When a Ga atom (bonded to 3 N at 1.98 to 2.01 Å; 0.0 Å from the defect's centre; 0.6 Å into the GaN from the interface at the Ga face (0001) of GaN) at a Ga dangling bond (backed by three N) (charge 0; spin moment 1 μB; 0.6 Å into the GaN from the interface at the Ga face (0001) of GaN) in a stack of SiO2 on polar GaN surfaces is calculated with hybrid DFT (HSE06) (remark: one small model of the interface), the intrinsic-atomic-orbital (IAO) charge of Ga (ground state) is 0.60 e. When a Ga atom (bonded to 6 O at 1.91 to 2.18 Å; 2.2 Å into the β-Ga2O3 from the interface) in a stack of a-Al2O3 on (-201)-oriented β-Ga2O3 is calculated with hybrid DFT (HSE06) (remark: one small model of the interface; the glass has partly ordered), the intrinsic-atomic-orbital (IAO) charge of Ga (ground state) is 1.12 e.